DFT results

compound  theory  minimum adsorbate–surface C–Mo distance [Å]  minimum adsorbate–surface O–Mo distance [Å]  longest intra-adsorbate C-C bond length [Å]  C-O bond length of the adsorbed species [Å]
CH3CH2C(O)CCHC on Mo(110)  rev-vdW-DF2  2.01  2.13  1.53  1.38